rock-salt LaN by r²SCAN → calculated minimum direct band gap 0.226 eV